DFT results

Calculations on La2Ir3CuAl4 (space group P-4m2) with PET-OMat-S (machine-learned potential) yield a G_VRH of 12.03 GPa, a Young's modulus E in the Hill approximation of 34.84 GPa, a stiffness matrix element C11 of 140.6 GPa, a stiffness matrix element C12 of 84.25 GPa, a stiffness matrix element C13 of 108.3 GPa and a stiffness matrix element C33 of 141.1 GPa.

With PET-OMat-S (machine-learned potential), we obtain for V2Co3Pd (space group C2) a G_VRH of 56.76 GPa, a Young's modulus E in the Hill approximation of 154.0 GPa, a Voigt-Reuss-Hill Poisson ratio ν_VRH of 0.356, an aggregate compressional wave velocity VP of 5.401 km s⁻¹, a polycrystalline shear wave velocity of 2.551 km s⁻¹ and an elastic Debye temperature θD of 371.1 K.

Calculations on CoNi2Si3 (space group P4/mmm) with SevenNet-0 (machine-learned potential) (remark: doubtful: it relaxed to a cell whose proportions differ from the given one's by over 8%) yield a G_VRH of 35.18 GPa, a Young's modulus E in the Hill approximation of 99.89 GPa, a stiffness matrix element C11 of 260.1 GPa, a stiffness matrix element C12 of 237.9 GPa, a stiffness matrix element C13 of 169.9 GPa and a stiffness matrix element C33 of 228.1 GPa.

With PET-OMat-S (machine-learned potential), we obtain for NiAl2 (space group Fm-3m) a G_VRH of 37.20 GPa, a Young's modulus E in the Hill approximation of 99.94 GPa, a stiffness matrix element C11 of 154.3 GPa, a stiffness matrix element C12 of 82.34 GPa, a stiffness matrix element C44 of 38.03 GPa and a Voigt-Reuss-Hill Poisson ratio ν_VRH of 0.343.

Calculations on Mg3Cu3Sb4 (space group P-43m) with PET-OMat-S (machine-learned potential) yield a G_VRH of 7.54 GPa, a Young's modulus E in the Hill approximation of 21.56 GPa, a stiffness matrix element C11 of 62.40 GPa, a stiffness matrix element C12 of 45.00 GPa, a stiffness matrix element C44 of 6.86 GPa and a Voigt-Reuss-Hill Poisson ratio ν_VRH of 0.429.

Calculations on CaZrN2 (space group R-3m) with r2SCAN meta-GGA yield a G_VRH of 133.4 GPa, a Young's modulus E in the Hill approximation of 319.1 GPa, a stiffness matrix element C11 of 380.8 GPa, a stiffness matrix element C12 of 89.24 GPa and a stiffness matrix element C13 of 72.02 GPa.

With PET-OMat-S (machine-learned potential), we obtain for Mn5Ga2Sn (space group I-4m2) (remark: not the ground state) a G_VRH of 63.15 GPa, a Young's modulus E in the Hill approximation of 150.8 GPa, a maximum zone-centre vibrational frequency of the computational cell of 260.9 cm^-1, a Voigt-Reuss-Hill Poisson ratio ν_VRH of 0.194, an aggregate compressional wave velocity VP of 4.552 km s⁻¹ and a polycrystalline shear wave velocity of 2.806 km s⁻¹.

Calculations on CdNi4Ga3 (space group R-3m) with MACE-MPA-0 (machine-learned potential) yield a G_VRH of 29.23 GPa, a Young's modulus E in the Hill approximation of 81.57 GPa, a stiffness matrix element C11 of 211.8 GPa, a stiffness matrix element C12 of 108.7 GPa, a stiffness matrix element C13 of 101.6 GPa and a stiffness matrix element C33 of 146.6 GPa.

Calculations on CaLaPt2Si4 (space group Amm2) with PET-OMat-S (machine-learned potential) yield a G_VRH of 43.43 GPa, a Young's modulus E in the Hill approximation of 114.4 GPa, a Voigt-Reuss-Hill Poisson ratio ν_VRH of 0.317, an aggregate compressional wave velocity VP of 4.715 km s⁻¹, a polycrystalline shear wave velocity of 2.442 km s⁻¹ and an elastic Debye temperature θD of 302.8 K.

With PET-OMAD-S (machine-learned potential), we obtain for AuAlSe2 (space group R-3m) a G_VRH of 29.87 GPa, a Young's modulus E in the Hill approximation of 77.65 GPa and a Voigt-Reuss-Hill Poisson ratio ν_VRH of 0.300.

Calculations on RbNa2Bi (space group Pmmn) with DFT (PBEsol) yield a G_VRH of 6.67 GPa, a Young's modulus E in the Hill approximation of 16.81 GPa, a Voigt-Reuss-Hill Poisson ratio ν_VRH of 0.261, an aggregate compressional wave velocity VP of 2.334 km s⁻¹, a polycrystalline shear wave velocity of 1.328 km s⁻¹ and an elastic Debye temperature θD of 131.4 K.

Calculations on HfZrZn12In2 (space group I4/mmm) (on the lattice of HfZrPd12In2) with MACE-MPA-0 (machine-learned potential) yield a G_VRH of 17.53 GPa, a Young's modulus E in the Hill approximation of 49.38 GPa, a stiffness matrix element C11 of 169.1 GPa, a stiffness matrix element C12 of 60.29 GPa, a stiffness matrix element C13 of 69.02 GPa and a stiffness matrix element C33 of 98.94 GPa.